DFT results

Formula  Space group  Method  Result  experiment
sulvanite-type Cu$_{3}$TaSe$_{4}$  -  r2SCAN+D4  theoretical density 6.40 g/cm3; decomposition energy ΔE$_{d}$ (compound minus competing phases) -72 meV/atom  -
AlPO$_{4}$  #2  r2SCAN+rVV10  theoretical density 2.43 g/cm3; decomposition energy ΔE$_{d}$ (compound minus competing phases) 32 meV/atom; cohesion energy 5.97 eV per atom  AlPO4 (phase not stated): density = 2.6 g/cm³ (298 K)
Sc$_{2}$CuAl$_{3}$  #166  r2SCAN  theoretical density 3.81 g/cm3; decomposition energy ΔE$_{d}$ (compound minus competing phases) -7 meV/atom; cohesion energy 4.31 eV per atom; DOS at E$_{F}$ 0.66 per eV per atom  -
RbSrTiRuO6  F-43m  r2SCAN  theoretical density 5.73 g/cm3; decomposition energy ΔE$_{d}$ (compound minus competing phases) 54 meV/atom; cohesion energy 5.43 eV per atom  -
YNbSe$_{2}$Br$_{5}$  #22  r2SCAN+D4  theoretical density 4.31 g/cm3; decomposition energy ΔE$_{d}$ (compound minus competing phases) 33 meV/atom  -
CsHoS$_{2}$  #140  r2SCAN+rVV10  theoretical density 4.75 g/cm3; decomposition energy ΔE$_{d}$ (compound minus competing phases) 266 meV/atom  -
Rb$_{2}$AgCrCl$_{6}$  #164  r2SCAN+rVV10  theoretical density 3.39 g/cm3; decomposition energy ΔE$_{d}$ (compound minus competing phases) 17 meV/atom; cohesion energy 3.37 eV per atom  -
GdMgRh$_{2}$  #225  PBE  theoretical density 8.92 g/cm3; decomposition energy ΔE$_{d}$ (compound minus competing phases) -23 meV/atom; cohesion energy 4.80 eV per atom; DOS at E$_{F}$ 0.41 per eV per atom  -
ordered HgSe$_{0.75}$S$_{0.25}$  #6  optB86b-vdW  theoretical density 8.32 g/cm3; decomposition energy ΔE$_{d}$ (compound minus competing phases) 43 meV/atom  -
LuCuS$_{2}$  #156  r2SCAN  theoretical density 6.48 g/cm3; decomposition energy ΔE$_{d}$ (compound minus competing phases) -19 meV/atom; cohesion energy 5.09 eV per atom  -
AcPdSb  #216  r2SCAN  theoretical density 8.73 g/cm3; decomposition energy ΔE$_{d}$ (compound minus competing phases) 98 meV/atom; cohesion energy 4.55 eV per atom  -
Na2CdGeS4  Pc  PBE  theoretical density 2.85 g/cm3; decomposition energy ΔE$_{d}$ (compound minus competing phases) 5 meV/atom; cohesion energy 3.16 eV per atom  -